First-principles data

MACE-MPA-0+D3(BJ) (machine-learned potential) gives CsRb2KAu2Bi2 in #6 a Voigt–Reuss–Hill shear modulus of 6.60 GPa, a Young's modulus (Voigt–Reuss–Hill average) of 17.78 GPa, a maximum zone-centre phonon frequency ω<sub>max</sub> of the modelled cell of 156.2 1/cm, an E<sub>mix</sub> (ref. CsK<sub>3</sub>Au<sub>2</sub>Bi<sub>2</sub> and CsRb<sub>3</sub>Au<sub>2</sub>Bi<sub>2</sub>, both Pm) of -1.345 meV atom⁻¹, a polycrystalline Poisson's ratio ν (Hill average) of 0.346 and an aggregate compressional wave velocity V<sub>P</sub> of 2.107 km s⁻¹.
DFT-PBEsol gives Li<sub>3</sub>SbTe<sub>4</sub> in I-42m, no. 121 a heat of formation of -0.47 eV/atom.
DFT-PBEsol predicts that ZrTi2Ni3Si3 in P3m1 (+1.5% biaxial strain in the (0001) plane) (remark: without LO-TO splitting) has a highest Γ-point phonon frequency of 359 1/cm.
In experiments on PdO (P42/mmc), the highest zone-centre phonon is 651 cm⁻¹ (B1g, highest of Raman-active modes only, Raman scattering). DFT-PBEsol gives palladinite (palladium(II) oxide) (remark: without LO-TO splitting) a highest Γ-point phonon frequency of 601 1/cm.
DFT-r2SCAN predicts that LaSc3S4 in Pm-3m (+1.5% biaxial strain in the (001) plane, other dimensions held) has a calculated bandgap energy of 0.00 eV.
DFT-PBEsol gives Li<sub>2</sub>TlBiI<sub>4</sub>Br<sub>2</sub> in P1, no. 1 a bulk elastic modulus of 12 GPa.
DFT-PBEsol gives BaAuAs in P-6m2, no. 187 a volume of 26.6 A^3/atom.
DFT-HSE06 predicts that ordered Zr<sub>0.5</sub>Ti<sub>0.5</sub>As in P-3m1, no. 164 has a D(E) averaged from about 0.2 eV below to about 0.2 eV above E<sub>F</sub> of 0.515 states/eV per atom.
HSE06+D3 predicts that hydrogen in Pa-3, no. 205 (at 3 GPa) (remark: doubtful: two programs disagree under rVV10) has a volume of 6.8 A^3/atom.
DFT-r2SCAN gives Mg2Sc2Au4B in I4/mmm (on the lattice of Mg2Sc2Ir4B) an average distance from each atom to its closest neighbor of 2.301 Å and a mean first-shell distance ⟨R⟩ for the Au site of 2.112 Å.
DFT-PBEsol gives LiNbO3-type zinc metastannate (+2.25% uniaxial strain along [0001], other dimensions held) (remark: doubtful) a relative permittivity ε<sub>r</sub> (electronic contribution, averaged over directions) of 5.072 and a n<sub>avg</sub> (long-wavelength limit, mean over directions) of 2.252.
DFT-r2SCAN gives Sr2LaFeO6 in Fm-3m (on the lattice of Ba2LaFeO6) (remark: doubtful: two programs disagree under PBEsol) a lowest zone-centre optic mode frequency (negative when imaginary) of -145.1 1/cm.
DFT-r2SCAN predicts that ZrHf<sub>2</sub>Mo in P4/mmm, no. 123 has a volume of 20.6 A^3/atom.
LAK predicts that Pt<sub>3</sub>S<sub>8</sub> in R-3, no. 148 (remark: doubtful: it includes the strain energy of another functional's geometry) has a heat of formation of -0.20 eV/atom.
DFT (LDA) gives V<sub>3</sub>GaO<sub>8</sub> in Cm, no. 8 (-2.4% uniaxial strain along [010]) a largest atomic spin magnetic moment of 0.965 μ_B.
HISS predicts that PdSbAs in Pmn2<sub>1</sub>, no. 31 has a lowest zone-centre optic mode frequency (negative when imaginary) of 86.35 1/cm.
PET-OMat-S (machine-learned potential) gives ordered Cd<sub>0.5</sub>Zn<sub>0.5</sub>SnAs<sub>2</sub> in I-4, no. 82 (at 4.5 GPa) a lowest zone-centre optic mode frequency (negative when imaginary) of 32.51 1/cm.
MEAM (force field) gives VPd7 in I4/mmm (-1% uniaxial strain along [110]) a lowest zone-centre optic mode frequency (negative when imaginary) of 98.78 1/cm.
DFT-HSE06 predicts that ZrIrCuIn in F-43m has a D(E) averaged from about 0.2 eV below to about 0.2 eV above E<sub>F</sub> of 0.613 states/eV per atom, an average v<sub>F</sub> of 4.536 10⁵ m/s, a Voigt–Reuss–Hill shear modulus of 47.32 GPa, a Young's modulus (Voigt–Reuss–Hill average) of 129.5 GPa, a C11 of 196.4 GPa and a C12 of 147.8 GPa.
HISS gives Sr3PBr3 in Pm-3m a lowest zone-centre optic mode frequency (negative when imaginary) of 31.99 1/cm.
DFT-PBEsol gives ordered Sc<sub>0.2</sub>In<sub>0.8</sub>N in I-4m2, no. 119 a bulk elastic modulus of 137 GPa.
mBJ gives Ga<sub>2</sub>AlP<sub>2</sub>N in I-4m2, no. 119 a calculated bandgap energy of 1.54 eV.
DFT-PBEsol predicts that ScZrRuIr in F-43m has an electron-phonon resistivity at 300 K of 12.5 micro-ohm cm.
DFT-r2SCAN gives Hg<sub>4</sub>Cu in I4/mmm, no. 139 a heat of formation of 0.14 eV/atom.
PET-OMAD-S (machine-learned potential) predicts that AlSiP in R3m, no. 160 has a volume of 20.4 A^3/atom.
DFT-r2SCAN predicts that Sc<sub>6</sub>Bi<sub>2</sub>SbS<sub>3</sub> in C2/m, no. 12 (-1.6% uniaxial strain along [010]) has a volume of 21.6 A^3/atom.
DFT-PBEsol gives HfSiC<sub>2</sub> in P6<sub>3</sub>mc, no. 186 (at 10 GPa) (remark: without LO-TO splitting) a highest Γ-point phonon frequency of 887 1/cm.
DFT-HSE06 predicts that HgZn3SeTeS2 in Pmm2 has a mass per unit volume of 5.734 g/cc, an average distance from each atom to its closest neighbor of 2.449 Å, a lattice parameter a of 4.067 Å, a cell length b of 8.257 Å, a cell parameter along the c axis of 5.756 Å and a mean interatomic distance between tellurium and its 4 nearest neighbouring atoms of 2.700 Å.
DFT-PBEsol gives K2BaSnI6 in R3 a volume of 47.1 A^3/atom.
PET-MAD-S 1.6 (machine-learned potential) predicts that ordered Ga<sub>0.5</sub>Al<sub>0.5</sub>P<sub>0.25</sub>Sb<sub>0.75</sub> in Pmm2, no. 25 has an elastic-constant Debye temperature T<sub>D</sub> of 293.8 K.
rev-vdW-DF2 predicts that ZrSe in Cmcm, no. 63 has a volume of 19.8 A^3/atom.
r2SCAN+SOC gives orthorhombic tungsten phosphide (+2% biaxial strain in the (010) plane) a D(E) averaged from about 0.2 eV below to about 0.2 eV above E<sub>F</sub> of 0.425 states/eV per atom, an elastic strain energy of 17.04 meV atom⁻¹ and a mean in-plane normal stress in the tension-positive convention of 9.215 GPa.